Compound; Symmetry; Case; Method; Remark; Mean electron mass [m_e]
rhombohedral ordered Mg0.5Zn0.5Se; R3m, rhombohedral; (10-10)-plane biaxial strain: +0.8%; LDA; -; 0.12
cubic sodium tantalate; Pm-3m, cubic; -; HISS; -; 0.42
tetragonal AuBi2CuO2Se2; P-4m2, tetragonal; -; LAK; -; 0.21
monoclinic AgCuGa2S3Te; Cm, monoclinic; -; rMS-RPBEl; -; 0.11
C4H3N3; Pc; +3% uniaxial strain along [001]; r2SCAN+D3(BJ)-ATM; doubtful; 3.46
CsNaO8BrCl; R3m; -; r2SCAN; -; 0.98
triclinic C4Cl4S3; P-1, triclinic; P = 1.5 GPa; GLLB-SC; -; 1.86
rhombohedral AgAl4Li3O8; R-3m, rhombohedral; -; PBEsol; -; 0.67
cubic BaHfNaNbO6; F-43m, cubic; -; PBEsol; -; 0.49
monoclinic C18H12N2Te2; C2, monoclinic; -; HSEsol; -; 1.04
orthorhombic Cu2HfTe3; Imm2, orthorhombic; -; PBEsol; -; 0.75
monoclinic NaO5PZr; C2/c, monoclinic; (001)-plane biaxial strain: +1.2%; PBEsol; -; 1.36
cubic AlNbO6Pb2; Fm-3m, cubic; uniaxial strain ∥ [110]: -1.2%; PBEsol; -; 0.55
monoclinic GeSSe9Sn4; Cm, monoclinic; -; r2SCAN+D3(BJ); doubtful; 0.43
monoclinic CdO3Sr2; C2/c, monoclinic; -; PBEsol+D3(BJ); -; 0.27
orthorhombic PRhS; Pmn21, orthorhombic; -; PBEsol; doubtful; 0.49
La2YIn3S6; C2/m; -; r2SCAN; -; 0.84
rhombohedral Mg2O6PbZr; R3, rhombohedral; (0001)-plane biaxial strain: +1%; HSE06; -; 0.56
Mo2S6W; -; 2D sheet, both in-plane lattice constants changed by +3%; GFN1-xTB (tight binding); -; 0.46
triclinic C4H5IN2O; P-1, triclinic; (010)-plane biaxial strain: -4.5%; N12; doubtful; 1.60
cubic AsBaO3; Fm-3m, cubic; -; r2SCAN; -; 0.25
monoclinic ordered In0.5Ga1.5O3; Cm, monoclinic; -; TPSS; -; 0.21
trigonal Hf2S4Se2Sn; P3m1, trigonal; -; r2SCAN+rVV10; -; 0.48
trigonal BePbSe4Zn2; P3m1, trigonal; -; PBEsol; doubtful: the gap is so narrow that the bands may be inverted; 0.86
trigonal RhC6N6H3; P-31m, trigonal; (0001)-plane biaxial strain: +2.4%; rVV10; doubtful: it relaxed to a cell whose proportions differ from the given one's by over 8%; 2.10
rhombohedral AlGeInMgO6; R3, rhombohedral; -; r2SCAN; -; 0.31
monoclinic MoO8WZr; Cm, monoclinic; uniaxial ε_[010] = +1.5%, ε⊥ = 0; PBEsol; -; 0.81
zinc-blende beryllium telluride; -; -; GAM; -; 0.41
monoclinic Pb3Te7Zn4; Cm, monoclinic; -; r2SCAN; -; 0.65
monoclinic CdF4H2; C2/m, monoclinic; P = 5 GPa; PBEsol; -; 0.47
SrAu2GeS2Se2; P21212; -; mBEEF; -; 0.37
monoclinic KLiO4Zn3; Cm, monoclinic; (001)-plane biaxial strain: +1.5%; SG4; -; 0.28